Simulation summary

According to MS2, Lu6TeO12 in R-3 has a calculated lowest direct bandgap of 3.132 eV.